Calculated properties

When θ-CuAl2 (211) twin boundary with Ta replacing Al (solute coverage 1.36 atoms/nm²) is calculated with DFT-r2SCAN (remark: may include another fault beside the boundary), the nearest-neighbor Ta-Al distance (shortest) is 2.68 angstrom, the nearest-neighbor Ta-Cu distance (shortest) is 2.70 angstrom, the Bader charge of the Ta solute is 0.35 e and the expansion normal to the boundary relative to the clean boundary is 0.03 angstrom.